With DFT-HSE06, we obtain for Pb1 Te1 (space group P6_3/mmc, hexagonal) a calculated minimum direct energy gap of 0.82 eV and a calculated fundamental gap including spin–orbit effects of 0.00 eV. Experiment gives Pb1 Te1 (cubic, Fm-3m) a band gap of 0.29 eV (300 K). Experiment gives Pb1 Te1 (rocksalt, Fm-3m) a smallest direct gap of 0.32 eV (300 K, direct).
With DFT-r2SCAN, we obtain for Co4 Hf2 Sc1 Si4 (space group Immm, orthorhombic) a magnitude of C_Q(Hf) of 734 MHz, a highest NQR transition frequency for Hf of 142 MHz, a Co-site V_zz of -4.55 ×10²¹ V/m², an electric field gradient asymmetry η at the cobalt nucleus of 0.35, a magnitude of C_Q(Co) of 46.2 MHz and a highest NQR transition frequency for Co of 9.77 MHz.
With DFT-HSE06, we obtain for CrTeSe (space group C2/m) a calculated E_g of 0.0 eV.
Calculations on InGe6Te8 (space group R-3) with r²SCAN+rVV10 yield a formation energy of 0.0 eV atom⁻¹.
Calculations on Al1 Li2 O4 V1 (space group P-1, triclinic) with r²SCAN+U yield a m_e* at 17° from [1−1−1] of 8.9 m_0 and a m_e* at 16° from [1−11] of 17 m_0.
With r²SCAN+rVV10, we obtain for Ag3 Sb1 Se4 (space group Pmn2_1, orthorhombic) a Bader volume averaged over Ag sites of 22.0 Å3, a Bader volume averaged over Sb sites of 22.5 Å3 and a Bader volume averaged over Se sites of 30.0 Å3.
Calculations on Ba6 In1 Zn2 (space group Immm, orthorhombic) with DFT-r2SCAN yield an electronic density of states at the Fermi level N(E_F) of 0.67 per eV per atom.
Calculations on Zr2AsP (space group R3m) with DFT-r2SCAN yield a CIE L* of 76, a CIE 1976 a* coordinate of -1, a yellowness (b*) of 5 and a C* of 5.
Calculations on ordered CsCeSe0.5S1.5 (space group P3m1, trigonal) with r²SCAN+rVV10 yield a Se-site V_zz of 1.17 ×10²¹ V/m² and an electric field gradient asymmetry η at the selenium nucleus of 0.00.
With r²SCAN shifted to the HSE06 gap + SOC, we obtain for Cs5AgBi2 (space group R-3m) a refractive index at 589 nm (E ⊥ c) of 3.17 and a refractive index for 589 nm light polarised parallel to the c-axis of 3.62.
Calculations on La2YAg2 (space group P21/m) with DFT-r2SCAN yield a La 5d PDOS at E_F (states/eV/La atom) of 1.05, a La 4f PDOS at E_F (states/eV/La atom) of 0.12, an Y 4d PDOS at E_F (states/eV/Y atom) of 1.12 and an Ag 4d PDOS at E_F (states/eV/Ag atom) of 0.054.
Calculations on ScRhCuZn (space group I-4m2) with DFT-r2SCAN yield a formation energy of -0.5 eV atom⁻¹.
With r²SCAN+rVV10, we obtain for Ba6Bi3Sb (space group P21/c) an electron effective mass of 0.21 m_0.
With r²SCAN shifted to the HSE06 gap, we obtain for Na2 S4 Sc1 Ti1 (space group P2/m, monoclinic) a calculated E_onset − E_g of 0.24 eV, a threshold energy for direct absorption of 10 per micrometer of 2.08 eV and an ideal PCE at 0.5 μm absorber thickness (direct transitions only) of 19.5 %.
Calculations on Ba2 Bi1 Hg1 P1 (space group P2_1/m, monoclinic) with r²SCAN+rVV10 yield a Bader volume averaged over Ba sites of 30.6 Å3, a Bader volume averaged over Hg sites of 32.2 Å3, a Bader volume averaged over Bi sites of 51.6 Å3 and a Bader volume averaged over P sites of 35.7 Å3.
With r²SCAN+rVV10, we obtain for C14H15N5O6 (space group Pc) a shortest N–N distance of 1.33 angstrom and a shortest C–C distance of 1.37 angstrom.